[r²SCAN] GaAg2BS4 (I-4, No. 82): elastic constant C13 = 69.48 GPa, elastic constant C33 = 94.41 GPa, elastic constant C44 = 17.80 GPa, Poisson's ratio (Hill average) = 0.383, longitudinal speed of sound in a polycrystal = 4.806 km/s, transverse speed of sound in a polycrystal = 2.091 km/s
[PBEsol] Mg2RbCsAs2 (P4mm, No. 99): elastic constant C13 = 12.62 GPa, elastic constant C33 = 26.46 GPa, elastic constant C44 = 10.91 GPa, Poisson's ratio (Hill average) = 0.213, longitudinal speed of sound in a polycrystal = 3.331 km/s, transverse speed of sound in a polycrystal = 2.012 km/s
[r²SCAN] Ga4PAs2Sb (P-4m2, No. 115): elastic constant C13 = 48.51 GPa, elastic constant C33 = 114.9 GPa, elastic constant C44 = 54.32 GPa, Poisson's ratio (Hill average) = 0.236, Vickers hardness (empirical estimate) = 6.766 GPa, longitudinal speed of sound in a polycrystal = 5.025 km/s
[PBEsol] BaPd2 (P6/mmm): elastic constant C13 = 35.14 GPa, elastic constant C33 = 71.95 GPa, elastic constant C44 = 18.56 GPa, Poisson's ratio (Hill average) = 0.341, longitudinal speed of sound in a polycrystal = 3.478 km/s, transverse speed of sound in a polycrystal = 1.710 km/s
[PBEsol] CdBa2Te2F2 (P-4m2, No. 115): elastic constant C13 = 33.84 GPa, elastic constant C33 = 47.56 GPa, elastic constant C44 = 25.64 GPa, Poisson's ratio (Hill average) = 0.292, longitudinal speed of sound in a polycrystal = 3.454 km/s, transverse speed of sound in a polycrystal = 1.872 km/s
[PBEsol] Ga3CuP2Se2 (P-4m2, No. 115): elastic constant C13 = 60.12 GPa, elastic constant C33 = 113.5 GPa, elastic constant C44 = 50.75 GPa, Poisson's ratio (Hill average) = 0.282, longitudinal speed of sound in a polycrystal = 5.153 km/s, transverse speed of sound in a polycrystal = 2.838 km/s
[PBEsol] Cu2AuPd (R3m, No. 160): elastic constant C13 = 129.8 GPa, elastic constant C33 = 266.3 GPa, elastic constant C44 = 48.96 GPa, Poisson's ratio (Hill average) = 0.368, longitudinal speed of sound in a polycrystal = 4.359 km/s, transverse speed of sound in a polycrystal = 1.994 km/s
[PBEsol] AuSrBaGe (R3m, No. 160): elastic constant C13 = 7.16 GPa, elastic constant C33 = 25.01 GPa, elastic constant C44 = 2.32 GPa, Drude plasma energy (mean over directions) = 2.300 eV, Drude plasma energy (in the basal plane) = 2.683 eV, Drude plasma energy (along c) = 1.217 eV
[PBEsol] MgB2GeO6 (R-3, No. 148): elastic constant C13 = 72.75 GPa, elastic constant C33 = 223.1 GPa, elastic constant C44 = 72.18 GPa, Poisson's ratio (Hill average) = 0.243, longitudinal speed of sound in a polycrystal = 8.509 km/s, transverse speed of sound in a polycrystal = 4.958 km/s
[BEEF-vdW] AuKF6 (R-3, No. 148): elastic constant C13 = 9.59 GPa, elastic constant C33 = 42.75 GPa, elastic constant C44 = 7.04 GPa, Poisson's ratio (Hill average) = 0.293, longitudinal speed of sound in a polycrystal = 2.708 km/s, transverse speed of sound in a polycrystal = 1.465 km/s
[PBEsol] CsIBr2 (R-3m, No. 166): elastic constant C13 = 3.95 GPa, elastic constant C33 = 23.50 GPa, elastic constant C44 = 4.77 GPa, Poisson's ratio (Hill average) = 0.284, longitudinal speed of sound in a polycrystal = 1.964 km/s, transverse speed of sound in a polycrystal = 1.079 km/s
[PBEsol] Cd7S4Se3 (R3m, No. 160): elastic constant C13 = 40.98 GPa, elastic constant C33 = 89.92 GPa, elastic constant C44 = 13.98 GPa, Poisson's ratio (Hill average) = 0.368, longitudinal speed of sound in a polycrystal = 3.877 km/s, transverse speed of sound in a polycrystal = 1.770 km/s